Computed values

We ran HSE06+D3(BJ) on a freestanding sheet of Ni2TaS3 in P2_1/m (1 layer) and found that its N(E) within ~0.2 eV of E_F is 0.227 states/eV per atom. We ran HISS+SOC on Ga2InAl5Sb4As4 in P1 and found that its calculated E_g is 0.75 eV. When the Sn3HgSbAs(010) surface in P2_1/m (6.1 Å film) is calculated with r2SCAN meta-GGA, the surface formation energy is 0.38 J/m². We ran HSE06 hybrid DFT on substitutional cadmium on the zinc site in ZnIr3W2 in P4/mmm (1 in 4) and found that its N(E) within ~0.4 eV of E_F is 0.353 states/eV per atom. When the AlKFr2Cl6(110) surface in Fm-3m (11.2 Å film) is calculated with HSE06 hybrid DFT, the calculated direct gap E_g,dir is 5.137 eV. We ran DFT-LDA on the Sn4AgSe5(110) surface in I4/m (13.0 Å film) and found that its work function φ is 4.65 eV. We ran r2SCAN meta-GGA on substitutional aluminum on the indium site in CuAu-ordered copper indium disulfide (1 in 8) and found that its length of lattice vector a is 3.905 Å, its unit-cell edge length c is 5.465 Å, its average nearest-neighbor distance at the 4-coordinate dopant site is 2.286 Å and its relative change in volume per atom is -1.817 %. We ran WC on Sn4Au3CuSr2 in P1 (remark: doubtful: it includes the strain energy of another functional's geometry) and found that its E_form is -0.51 eV/atom. We ran r2SCAN meta-GGA on the CdMgSeTe(010) surface in Cc (13.2 Å film) and found that its VBM depth below vacuum is 6.03 eV. When SnGe2N4 in Fd-3m is calculated with r2SCAN meta-GGA, the electron effective mass m* is 0.16 m_e. We ran HSE03 on the NbTaGe(001) surface in Pnma (8.4 Å film) and found that its N(E) within ~0.2 eV of E_F is 0.411 states/eV per atom. We ran r2SCAN meta-GGA on a neutral yttrium monovacancy in YSeF (yttrium selenide fluoride) in Pnma (24-atom cell, from the pure elements) (remark: doubtful: it includes the strain energy of another functional's geometry) and found that its E_form is 8.95 eV. We ran DFT-LDA on the In2Ca4O(001) surface in I4_1/amd (6.8 Å film) and found that its work function φ is 3.31 eV. We ran r2SCAN meta-GGA on Al4GaAs5 in I-4m2 and found that its E_form is -0.60 eV/atom. We ran rev-vdW-DF2 on a freestanding sheet of 1T-TiSSe (1 layer) and found that its E_form is -1.24 eV/atom. We ran r2SCAN meta-GGA on Zr2WCr2Mo in C2/m and found that its density is 9.395 g/cm3, its average nearest-neighbor distance ⟨d_NN⟩ is 2.733 Å, its length of lattice vector a is 9.015 Å, its lattice parameter b is 5.163 Å, its unit-cell edge length c is 5.302 Å and its lattice parameter β (conventional cell) is 125.8 degrees. We ran TASK on a sheet of BeSe and found that its VBM depth below vacuum is 6.15 eV. We ran DFT-LDA on substitutional chlorine on the selenium site (site 1 of 4) in YPSe4 in P-1 (1 in 16) (remark: doubtful) and found that its calculated largest energy gap near the Fermi level is 0.423 eV. When substitutional sodium on the lithium site in CdLiRb2F6 in Fm-3m (1 in 4) is calculated with DFT-LDA (remark: doubtful: it includes the strain energy of another functional's geometry), the substitutional energy is 0.81 eV. When substitutional tellurium on the indium site in beta-indium(II) selenide (1 in 16) is calculated with rev-vdW-DF2, the net spin magnetisation per cell is 0.996 Bohr magnetons and the maximum local spin moment is 0.290 Bohr magnetons. We ran PET-OMAD-S (machine-learned potential) on a neutral lanthanum monovacancy in PdPtLa2P2 in P-6m2 (24-atom cell, from the pure elements) and found that its E_form is 4.76 eV. We ran PBEsol+SOC on a neutral Mg vacancy (site 1 of 2) in Mg2GeO4 in R-3 (42-atom cell) and found that its net spin magnetisation per cell is 2 Bohr magnetons, its maximum local spin moment is 0.465 Bohr magnetons and its maximum absolute local orbital moment is 0.005 Bohr magnetons. We ran MS-B86bl on the MoV(100) surface in P4/nmm (12.2 Å film) (remark: doubtful: the cells may differ in a second way, such as a distortion that only some of them made, so their differences needn't come from the stated change) and found that its N(E) within ~0.2 eV of E_F is 0.913 states/eV per atom. We ran HISS on the (10-10) surface of BaPdO3 in P63mc (9.8 Å film) (remark: doubtful: it includes the strain energy of another functional's geometry) and found that its surface formation energy is 0.52 J/m². When substitutional zinc on the gallium site in chalcopyrite copper thiogallate (1 in 8) is calculated with HSE06 hybrid DFT, the calculated energy of the lowest unoccupied state relative to the highest occupied state is 0.000 eV. We ran r2SCAN meta-GGA on Zn2AuPd5Ca8 in Fmm2 and found that its mean atomic volume is 24.3 Å³/atom. When the Au2ScMgSi2(11-20) surface in P-6m2 (4.2 Å film) is calculated with DFT (PBEsol), the work function φ is 4.37 eV. We ran DFT-LDA on the (11-20) surface of RuIr3 in R-3m (4.0 Å film) and found that its N(E) within ~0.2 eV of E_F is 1.183 states/eV per atom. We ran MACE-MPA-0 (machine-learned potential) on the NiCoTi2Si2(010) surface in Pmc2_1 (6.9 Å film) and found that its surface formation energy is 2.54 J/m². When MnHf3N in Cmcm is calculated with SevenNet-0 (machine-learned potential) (remark: doubtful: it relaxed to a cell whose proportions differ from the given one's by over 8%), the polycrystalline shear modulus in the Voigt-Reuss-Hill approximation is 37.54 GPa, the VRH-averaged elastic modulus E is 102.3 GPa, the ν_VRH is 0.363, the v_L (polycrystal) is 3.706 km/s, the S-wave velocity of the polycrystalline material is 1.719 km/s and the Θ_D (elastic) is 229.7 K. When a thin film exposing the (10-10) face of AlCrTaC (about 8 Å thick (on the ordered crystal's own axes)) is calculated with DFT (PBEsol), the N(E) within ~0.2 eV of E_F is 0.869 states/eV per atom, the spin polarisation near the Fermi level is -7.05 % and the maximum local spin moment is 1.902 Bohr magnetons. We ran PET-OMat-S (machine-learned potential) on Sc2AsSb in R-3m and found that its lowest q = 0 optical phonon frequency ν_opt (minus sign if imaginary) is 134.1 cm^-1.